formula, symmetry, case, functional, remark, result
monoclinic RhFeS₄(010) slab, "P2₁/c, #14", d_slab = 11.0 Å, v2-sregTM, -, E_vac − EF 4.83 eV
tetragonal CuAu₂Ta(110) slab, "P4mm, #99", d_slab = 6.1 Å, PBEsol, -, DOS near EF (about ±0.2 eV) 0.639 states/eV per atom
monoclinic Cu₂LaF₆(110) slab, "C2/m, #12", d_slab = 11.1 Å, HSE06, -, max. atomic spin moment ms 0.474 μ_B
monoclinic Ca₂V₂O₇ (calcium pyrovanadate), "C2/m, #12", "(110)-oriented surface, d_slab = 11.2 Å", PBEsol+U, doubtful: it includes the strain energy of another functional's geometry, surface energy σ 0.64 J m⁻²